Calculated properties

PBE0-D3(BJ)/SMD//B3LYP-D4 gives aqueous-phase scission of the silicon–tin bond in SiH3-SnH3 (a molecular model for SiGeSn) by the OH⁻ ion (3 extra explicit H2O, [etchant] = 1 M, associative pathway) (remark: this method missed its lab check; the change with temperature is unreliable) a log₁₀(k_TST/s⁻¹) per bond (80 °C, [etchant] = 1 M) of 3.2.

LC-ωPBE-D3(BJ)/SMD//B3LYP-D4 gives Si-O bond breaking by OH⁻(aq) in a cluster model of hydrogen silsesquioxane (SiH(OH)2-OSiH3) (3 extra explicit H2O, [etchant] = 1 M, associative pathway) (remark: this method missed its lab check; the change with temperature is unreliable) a log₁₀(k_TST/s⁻¹) per bond (80 °C, [etchant] = 1 M) of 4.5.

r2SCAN-D4/SMD//B3LYP-D4 predicts that In-Sb bond breaking by HBr(aq) in InSb modeled as an InCl2(H2O)-SbH2 cluster (pathway with the new ligand coordinating to the metal first, 3 additional explicit waters, preformed etchant complex at 1 mol/L) (remark: this method missed its lab check; the change with temperature is unreliable; the metal has fewer neighbors than in many solids, so may react far more easily than its film; the metal may hold too few waters; ωB97M-V's barriers on metals are below measured ones) has a lg(k/s⁻¹) per bond from Eyring theory at 80 °C and c(preassociated etchant) = 1 mol/L of 0.8.

r2SCAN-D4/SMD//B3LYP-D4 predicts that the aqueous cleavage of the Ga-O bond of Ga(OH)2(H2O)-OSn(OH)3 (a cluster model of an oxide of In, Ga, Zn or Sn, such as IGZO or ITO) by HCl (3 further explicit waters, etchant at 1 mol/L, its parts already together, a path on which the metal first binds the new group) (remark: this method missed its lab check; the change with temperature is unreliable; the vibrations don't confirm a saddle; the metal has fewer neighbors than in many solids, so may react far more easily than its film; the metal may hold too few waters; ωB97M-V's barriers on metals are below measured ones; forms with a further bridge, which can be much lower, were left out) has a lg(k/s⁻¹) per bond from Eyring theory at 80 °C and c(preassociated etchant) = 1 mol/L of 9.9.

LC-ωPBE-D3(BJ)/SMD//B3LYP-D4 gives the Si-N bond-breaking reaction in wet etching of silicon nitride by aqueous HF plus H3O⁺ (cluster model Si(NH2)F2-NHSiH3) (1 M pre-complexed etchant, +3 explicit H2O, associative route) (remark: this method missed its lab check; the change with temperature is unreliable; probably overstates the barrier, as another protonated group would leave first; ωB97M-V's Si-N barriers are far below those from measured etch rates) a lg(k/s⁻¹) per bond from Eyring theory at 80 °C and c(preassociated etchant) = 1 mol/L of 4.9.

LC-ωPBE-D3(BJ)/SMD//B3LYP-D4 gives aqueous-phase scission of the silicon–nitrogen bond in Si(OH)3-N(CH3)2 (a molecular model for SiCN) by the OH⁻ ion (3 extra explicit H2O, [etchant] = 1 M, associative pathway) (remark: this method missed its lab check; the change with temperature is unreliable; ωB97M-V's Si-N barriers are far below those from measured etch rates) a log₁₀(k_TST/s⁻¹) per bond (80 °C, [etchant] = 1 M) of 4.1.

r2SCAN-D4/SMD//B3LYP-D4 gives the aqueous cleavage of the Si-O bond of C6H18O3Si3 (SMILES C[Si]1(C)O[Si](C)(C)[O:2][Si:1](C)(C)O1, between its mapped atoms) by water (3 further explicit waters, in pure water, direct path with no adduct) (remark: this method missed its lab check; the change with temperature is unreliable) a log10(k_Eyring/s⁻¹) per bond at 80 °C in pure water of -7.9 and a log10(k_Eyring/s⁻¹) per bond at 160 °C in pure water of -5.9.

r2SCAN-D4/SMD//B3LYP-D4 predicts that the aqueous cleavage of the Si-O bond of Si(OSi(OH)3)2F-OSi(OH)3 (a cluster model of SiO2) by HF2⁻ (3 extra explicit H2O, [etchant] = 1 M, associative pathway) (remark: this method missed its lab check; the change with temperature is unreliable) has a log₁₀(k_TST/s⁻¹) per bond (80 °C, [etchant] = 1 M) of 5.4.